Computed values

Task: estimate the r2SCAN+rVV10 result for LaBiSe (space group P4/nmm, tetragonal).
Answer: electron occupation of the 5d subshell per lanthanum atom 1.9, electron occupation of the 4f subshell per lanthanum atom 0.2, La 4f-band center vs. E$_F$ (occupied states) -1.81 eV, electron occupation of the 6s subshell per bismuth atom 1.7, Bi 6s-band center vs. E$_F$ (occupied states) -10.73 eV and electron occupation of the 6p subshell per bismuth atom 3.3

Task: estimate the DFT-r2SCAN result for Hf$_4$GaSnN$_2$ (space group P$\bar{6}$m2, hexagonal).
Answer: unscreened plasma frequency 4.85 eV, square root of the mean-square Fermi velocity 6.29 ×10⁵ m/s, ρλ 13.9 ×10⁻¹⁶ Ω m², minimum plasma frequency 3.34 eV, ω$_p$,max 5.46 eV and ρλ product along the best axis 11.6 ×10⁻¹⁶ Ω m²

Task: estimate the DFT-r2SCAN result for Ba$_2$Pt$_4$ZnGa$_3$ (space group P$\bar{4}$m2, tetragonal).
Answer: wavelength of the reflectance dip 410 nm and dip reflectance 39 %

Q: What does DFT-r2SCAN give for Fe$_{13}$Co$_3$ (space group P4/mmm, tetragonal)?
A: The enthalpy of formation is -0.10 eV atom⁻¹.

Q: What does r2SCAN+rVV10 give for Sn$_2$BiSb$_2$ (space group R$\bar{3}$m, rhombohedral)?
A: The Fermi-level DOS including spin-orbit effects is 0.42 per eV per atom.

Task: estimate the DFT-r2SCAN result for Hf$_3$Ru$_3$GeAs$_2$ (space group P$\bar{6}$2m, hexagonal).
Answer: enthalpy of formation -0.86 eV atom⁻¹

Task: estimate the DFT-r2SCAN result for CuMo$_2$SbO$_8$ (space group C2/c, monoclinic).
Answer: electron effective mass m* 2.20 m_0

Q: What does DFT-r2SCAN give for Ta4Fe3 (space group P6/mmm)?
A: The enthalpy of formation is -0.07 eV atom⁻¹.